Computed values

rev-vdW-DF2 run on CaNiCN, (100) slab, about 9 Å thick (on the ordered crystal's own axes) finished: electronic DOS in a window of about ±0.2 eV centered on the Fermi energy = 0.461 states/eV per atom
GGA-PBEsol run on trirutile-type MgTa₂O₆, Mo_Mg, 1 in 4 finished: M_tot per cell = 2 μ_B
r2SCAN+D3(BJ) run on WSnS₄ (P-3m1, trigonal), S_W⁰, 48-atom cell finished: average outward breathing displacement of the defect's nearest neighbours = 0.130 Å, maximum atomic displacement in the host lattice = 0.203 Å
r²SCAN run on TiAgIn (C2/m, monoclinic), (100) facet, 7.1 Å film finished: magnetization M = 0.5 μ_B/atom
GGA-PBEsol run on NbTi₅C₆ (C2/m, monoclinic), (010) facet, 9.2 Å film finished: surface energy = 3.9 J m-2
MACE-MPA-0 (machine-learned potential) run on InGa6Sb7 (P1), neutral Ga vacancy (site 1 of 6), 28-atom cell, from the pure elements finished: formation enthalpy = 1.3 eV
r²SCAN run on Ca₃Pd₉B₂Ge (P-3m1, trigonal) finished: electronic DOS in a window of about ±0.4 eV centered on the Fermi energy = 0.323 states/eV per atom
GGA-PBEsol run on La₂Zn₅Al₃ (C222, orthorhombic), Ga_Al (5-fold site), 1 in 9 finished: electronic DOS in a window of about ±0.4 eV centered on the Fermi energy = 0.433 states/eV per atom
GGA-PBEsol run on BaPtTeO₆ (P312, trigonal) finished: V/N = 15 Å³ per atom
PET-OMat-S (machine-learned potential) run on B20 NiSi, C_Si, 1 in 16 finished: ΔE_sub = 3.6 eV
TM run on Au2Ag7Sn3 (Amm2), Ga substituting for Sn (next to 6 Ag and 6 Sn), 1 in 9 finished: electronic DOS in a window of about ±0.4 eV centered on the Fermi energy = 0.306 states/eV per atom
HSE run on CaRuAsF (P4/nmm, tetragonal) (remark: doubtful: it includes the strain energy of another functional's geometry) finished: formation energy = -2.0 eV per atom
GGA-PBEsol run on Ta₉Re₂Si₁₆ (P1, triclinic), close pair finished: electronic DOS in a window of about ±0.4 eV centered on the Fermi energy = 0.345 states/eV per atom, pairwise interaction energy ΔE_int (positive = repulsive) = -1.257 eV
GGA-PBEsol run on HgZn4Te5 (R3m), (11-20) surface, 4.4 Å film finished: ionization energy = 5.3 eV
optB88-vdW run on CsCaSbBr6 (P312), (11-20) surface, 11.0 Å film finished: computed E_g = 2.4 eV
r2SCAN+SOC run on orthorhombic potassium niobate (KNbO₃) (#38), Rb at the K position, site fraction 1/6 finished: ΔE_sub = 0.4 eV
BEEF-vdW run on La₃Pt₄Ge₂ (C2/m, monoclinic), (110) facet, 8.0 Å film finished: electronic DOS in a window of about ±0.2 eV centered on the Fermi energy = 0.726 states/eV per atom
vdW-DF-C09 run on La₂MnIr₄As₃ (P-4m2, tetragonal), Ge_As (4-fold site), 1 in 9 (remark: not the ground state) finished: electronic DOS in a window of about ±0.4 eV centered on the Fermi energy = 0.625 states/eV per atom, spin polarization P close to the Fermi level = -3.68 %, M_tot per cell = 10.49 μ_B, maximum spin magnetic moment on a single atom = 3.415 μ_B
BLYP run on GaAlSb₂ (I-42d, tetragonal), (110) facet, 17.4 Å film finished: ionization energy = 4.4 eV
PET-OMat-S (machine-learned potential) run on Pd₇Te (Fm-3m, cubic), Pd_Te⁰, 32-atom cell, Te-rich finished: formation enthalpy = 1.2 eV
optPBE-vdW run on BaZn₂Bi₂ (P-3m1, trigonal) finished: computed E_g = 0.0 eV
rMS-RPBEl run on MgLaCuZn (F-43m, cubic), V_Mg⁰, 32-atom cell finished: electronic DOS in a window of about ±0.4 eV centered on the Fermi energy = 0.528 states/eV per atom
GGA-PBEsol run on MgPbF6 (R-3), (11-20) surface, 8.0 Å film finished: surface energy = 0.6 J m-2
r2SCAN+D3(BJ) run on K₄SnPbSe₂Te₂ (Pm, monoclinic) (remark: doubtful: it includes the strain energy of another functional's geometry) finished: mixing energy relative to K₂PbSeTe and K₂SnSeTe in the P21/m structure = 0.193 meV atom⁻¹
r2SCAN+D3(BJ)-ATM run on MgCdZnSe₃ (P3m1, trigonal), V_Zn⁰, 54-atom cell, from the pure elements (remark: doubtful: it includes the strain energy of another functional's geometry) finished: formation enthalpy = 3.8 eV
HSE run on MgAuAg3 (C2/c), Al substituting for Mg, 1 in 6 finished: electronic DOS in a window of about ±0.4 eV centered on the Fermi energy = 0.241 states/eV per atom
HSE run on Ca₅Pd₂ (C2/c, monoclinic), (001) facet, 11.3 Å film finished: work function Φ = 2.9 eV
mBEEF run on Ga₃NPAs (Imm2, orthorhombic) (remark: doubtful: the gap is so narrow that the bands may be crossed or inverted) finished: computed E_g = 0.1 eV
HISS run on CsCaI3 (R-3c) finished: computed E_g = 5.3 eV
GGA-PBEsol run on Li₂PbGeCl₆ (R3, rhombohedral), Ga_Ge, 1 in 4 finished: computed largest gap near E_F = 1.706 eV, computed E_LUMO − E_HOMO = 0.184 eV
LC-ωPBE run on KNa₂AsI₆ (R3, rhombohedral), Sb_As, 1 in 4 finished: computed largest gap near E_F = 7.662 eV, computed E_LUMO − E_HOMO = 7.662 eV
HISS run on Ti6CuTe2 (P-62m), (10-10) surface, 6.1 Å film finished: work function Φ = 3.7 eV